According to HSE06 ΔSCF on r2SCAN geometries, an O atom (neighbours Ga at 1.83 Å (which has 4 O), Ga at 1.90 Å (3 O), Zn at 2.09 Å (4 O); 2.79 Å from the defect) at interstitial H (charge -1; as H on metal; nearest metals Ga at 1.6 Å, Ga at 2.7 Å, Zn at 3.0 Å, Zn at 3.0 Å and Ga at 3.1 Å) in amorphous Ga-Zn oxide (Ga:Zn = 2:1) (remark: not checked against measurements; a learned potential made the glass; usually not the lowest form at this charge; without the cell's charged background, about 0.2 eV higher per unit of positive charge) has an O 1s core-level shift (CLS) from the mean O binding energy in the pristine film of 0.00 eV.